Calculated properties

crystal & space group & theory & remark & energy relative to the composition-weighted average of HfZrO₄ and TiZrO₄ in their Pban forms [meV per atom] \\
\hline
HfTiZr₂O₈ & P-42m, No. 111 & PBE & doubtful: the cell and its end members may not have kept one structure & -9.740 \\